rev-vdW-DF2 predicts that Ti6LiZn2Sn3 (space group C2/m) (remark: doubtful: it includes the strain energy of another functional's geometry) has a mixing energy relative to Ti$_{2}$ZnSn and Ti$_{2}$LiSn in the P4/mmm structure of -4.534 meV per atom.